1. a-InZnO (In:Zn = 1:1), O atom (of those within 4 Å) whose 1s level changes most at an O vacancy (charge 0): HSE06 on r²SCAN geometries (remark: such values missed their lab check; a learned potential made the glass; some sites may ionize in a larger cell; some sites aren't minima in HSE06; some sites include a lasting rearrangement of the glass) 25-site mean of the magnitude of C_Q = eQV_zz/h for O-17 2.63 MHz, lower end of the range of ¹⁷O C_Q magnitudes across 25 sites 1.26 MHz, maximum magnitude of the ¹⁷O quadrupolar coupling constant C_Q over 25 sites 5.47 MHz, 1σ spread in the magnitude of C_Q(¹⁷O) across 25 sites 0.88 MHz, 10-site mean of the magnitude of C_Q = eQV_zz/h for O-17 bound to 2 In and 2 Zn 2.73 MHz, 3-site mean of the magnitude of C_Q = eQV_zz/h for O-17 bound to 3 In and 1 Zn 1.84 MHz